* a-Hf0.5Ti0.45La0.05O1.975: r²SCAN with HSE06's shift (remark: a learned potential made the glass) calculated Tauc optical gap 4.20 eV, refractive index at 633 nm 2.216
* a-Si–Se (40 at.% Si and 60 at.% Se): r²SCAN with HSE06's shift (remark: a learned potential made the glass; this method failed a lab check: Tauc gap, between like materials) calculated Tauc optical gap 2.37 eV